Computed values

r2SCAN meta-GGA predicts that CaSbO4(100) (P-1) (15.4-Å-thick slab) has an IP of 6.89 eV.
r2SCAN meta-GGA predicts that Mn2Cl2BrI (Cm) has a computed largest gap near EF of 2.088 eV and a computed energy separation between the highest filled and lowest empty states of 2.088 eV.
r2SCAN meta-GGA gives a F dopant on a C site in CuBC4N4 (P-43m) (1-in-16 replacement) a net spin magnetic moment per cell of 1 μ_B.
HSE06 hybrid DFT gives full-Heusler SnPd2Sc(110) (11.5-Å-thick slab) an electronic DOS in a window of about ±0.2 eV centered on the Fermi energy of 0.349 states/eV per atom.